First-principles data

According to DFT-r2SCAN, the La-Au-In compound La3Au2In9 [Immm] has a field gradient Vzz (Au) of 1.56 ×10²¹ V/m², a field gradient's asymmetry (Au) of 0.92, a quadrupole coupling size (Au) of 20.7 MHz and a highest NQR line (Au) of 11.7 MHz.
According to DFT-r2SCAN, the Sc-Au-In compound Sc3Au2In2 [Cmmm] has a field gradient Vzz (Au) of 35.4 ×10²¹ V/m², a field gradient's asymmetry (Au) of 0.13, a quadrupole coupling size (Au) of 468 MHz and a highest NQR line (Au) of 235 MHz.
At the r2SCAN+rVV10 level, Os-189 Mossbauer data on yttrium osmium bromide Y10Os2Br15 [P-1] shows a quadrupole coupling (Os) of 28.40 mm/s, a field gradient Vzz (Os) of 39.9 ×10²¹ V/m² and a field gradient's asymmetry (Os) of 0.69.
According to DFT-r2SCAN, the Sr-Ni-Pt compound Sr2NiPt2 [Immm] has a field gradient Vzz (Pt) of -28.6 ×10²¹ V/m² and a field gradient's asymmetry (Pt) of 0.81.
According to DFT-r2SCAN, the strontium zinc germanide SrZn2Ge2 [I4/mmm] has a daylight through a 10 nm film of 35 %.
At the r2SCAN with spin–orbit coupling level, Y2Fe3Ir2B4 [Fmmm] shows a magnetic anisotropy constant of 2.13 MJ/m³ and a magnetic anisotropy energy of 0.63 meV per magnetic atom.
At the DFT-r2SCAN level, Au-197 Mossbauer data on AuSbAs2 [C2/m] shows a quadrupole splitting (Au) of 1.58 mm/s, a field gradient Vzz (Au) of 13.9 ×10²¹ V/m² and a field gradient's asymmetry (Au) of 0.68.
According to DFT-r2SCAN, the strontium copper rhodium oxide Sr2CuRhO6 [I4/m] has a Curie temperature of 350 K and a Curie Weiss temperature of 312 K.